Crystal & Case & Method & Remark & log10 r (r in s⁻¹ per free site), from the gas phase at 1 Torr and 100 °C & log10 r (r in s⁻¹ per free site), from the gas phase at 1 Torr and 200 °C & log10 r (r in s⁻¹ per free site), from the gas phase at 1 Torr and 300 °C & log10 r (r in s⁻¹ per free site), from the gas phase at 1 Torr and 400 °C & Common logarithm of the rate constant in s⁻¹ for the adsorbed reactant to cross the barrier at 100 °C \\
\hline
silanol-terminated SiO2(101) in the α-cristobalite structure, α_OH = 4.9 OH/nm² (single silanols only) & reaction O-MoCl4* + SiH4 → O-MoHCl3* + SiH3Cl (ligand swap with a co-reactant; following O-H* + MoCl5 → O-MoCl4* + HCl; the grafted Mo is bonded to one O of the surface), cell cross-section 1.63 nm² parallel to the surface & transition-state theory on HSE06-D3(BJ)//r2SCAN+rVV10 & not checked against measurements & -4.1 & -2.8 & -1.9 & -1.2 & 4.0 \\